RuPdAs in P4/nmm by LDA => density of electronic states g(E) within roughly 0.2 eV on either side of the Fermi level 1.192 states/eV per atom